{"compound": "clean Ru(0001) vs. SiOCH modelled as methylated a-SiO2 with 2.8 Si-CH3/nm² and 1.4 OH/nm²", "system": "initial uptake of tricarbonyl(trimethylenemethane)ruthenium after the inhibitor (dimethylamino)trimethylsilane (100 Pa; a layer with a one-molecule gap in each cell wherever it stays, which leaves SiOCH with none), precursor at 10 Pa", "method": "transition-state theory on rev-vdW-DF2//r2SCAN+rVV10 (no better than guessing on published processes)", "remark": "this method missed its lab check on sticking probabilities; first steps on ideal surfaces, not a film's selectivity; one patch of a glass that a learned potential made; the limits are for a further step that takes 1 s or no time; the slab may have a lower form; this approach missed its lab check on selectivity; uptake on Ru(0001) may be too high; uptake on SiOCH may be too low", "lower limit of the common logarithm of the Ru(0001)-to-SiOCH uptake-rate ratio at 250 °C": 9.9, "lower limit of the common logarithm of the Ru(0001)-to-SiOCH uptake-rate ratio at 350 °C": 9.0, "upper limit of log10 of the uptake rate on Ru(0001) over that on SiOCH at 250 °C": 12.3, "upper limit of log10 of the uptake rate on Ru(0001) over that on SiOCH at 350 °C": 13.1}